First-principles data

When CeMgF6 (Fm-3m) (ion: Mg, by: vacancy, directions: 1) is calculated with r2SCAN (on a learned potential's structures, which DFT didn't relax again where its forces were small, with any size correction from that potential's own relaxations), the activation energy for magnesium migration by the vacancy mechanism along the most favourable path is 2.10 eV.